Q: What does DFT-r2SCAN give for BeAlAsTe (#160) (temperature: 450)?
A: The r2SCAN BTE lattice thermal conductivity along c at 450 K is 28.66 W/(m·K).